First-principles data

Calculations on tetragonal BaIrNiSi$_2$ (space group I-4m2) with vdW-DF yield a density of states within about 0.4 eV of the Fermi level of 0.542 states/eV per atom. With DFT-LDA, we obtain for a $\mathrm{Na_{Cu}}$ center in güggenite (MgCu$_2$O$_3$) (25% Na substitution) a density of states within about 0.4 eV of the Fermi level of 0.323 states/eV per atom. With HLE17, we obtain for a neutral Al vacancy (6-fold site) in La3NiAl5 (space group P31m) (27-atom cell) a density of states within about 0.4 eV of the Fermi level of 1.069 states/eV per atom. Calculations on a $\mathrm{Pb_{As}}$ center in tetragonal LaRhAsO (space group P4/nmm) (1 in every 8 substituted) with HSE yield a density of states within about 0.4 eV of the Fermi level of 0.301 states/eV per atom. Calculations on a $\mathrm{Ga_{Si}}$ center in tetragonal PtAl$_4$Si (space group P4/mmm) (1 in every 4 substituted) with GGA-PBEsol yield a density of states within about 0.4 eV of the Fermi level of 0.288 states/eV per atom. Calculations on Ti2Pd (space group Fmmm) with GGA-PBEsol yield a density of states within about 0.4 eV of the Fermi level of 0.763 states/eV per atom. With GGA-PBEsol, we obtain for a neutral vanadium interstitial in trigonal MgInVCl$_6$ (space group P312) (supercell size: 27 atoms) a density of states within about 0.4 eV of the Fermi level of 0.402 states/eV per atom, a spin polarisation near the Fermi level of 100 %, a net spin moment of the cell of 11 μB and a largest spin moment on one atom of 2.321 μB. Calculations on a neutral $\mathrm{V_{Mg}}$ center (next to 4 Ga and 5 Mg) in triclinic BaMg$_3$Ga$_2$ (space group P-1) (supercell size: 36 atoms) with GGA-PBEsol yield a density of states within about 0.4 eV of the Fermi level of 0.535 states/eV per atom. With HSE, we obtain for orthorhombic Hf$_2$O (space group Pnnm) a density of states within about 0.4 eV of the Fermi level of 0.236 states/eV per atom. Calculations on Tl substituting for In in Mg4Pd3In (space group P4/mmm) (25% Tl) with HSE yield a density of states within about 0.4 eV of the Fermi level of 0.288 states/eV per atom. Calculations on tetragonal ScTi$_4$Rh$_5$ (space group P4/mmm) with HSE yield a density of states within about 0.4 eV of the Fermi level of 0.743 states/eV per atom. Calculations on Au substituting for Cu (site 2 of 3) in Ca2MgCu4Ga3 (space group C222) (1 in 12) with BEEF-vdW yield a density of states within about 0.4 eV of the Fermi level of 0.485 states/eV per atom. Calculations on a $\mathrm{Pt_{Pd}}$ center in tetragonal TaPd (space group P4/nmm) (1 in every 16 substituted) with optPBE-vdW yield a density of states within about 0.4 eV of the Fermi level of 0.632 states/eV per atom. With GGA-PBEsol, we obtain for tetragonal VMoF$_6$ (space group P4/mmm) (remark: doubtful: two programs disagree under PBEsol) a density of states within about 0.4 eV of the Fermi level of 0.432 states/eV per atom and a spin polarisation near the Fermi level of 95.39 %. Calculations on a $\mathrm{Se_{S}}$ center (site 4 of 4) in trigonal TaSn$_3$S$_8$ (space group P-3m1) (1 in every 24 substituted) with optB88-vdW yield a density of states within about 0.4 eV of the Fermi level of 0.199 states/eV per atom. With OFR2, we obtain for a $\mathrm{Ga_{Zn}}$ center (next to 10 Zn) in triclinic MgHfZn$_{11}$ (space group P-1) (1 in every 22 substituted) a density of states within about 0.4 eV of the Fermi level of 0.236 states/eV per atom.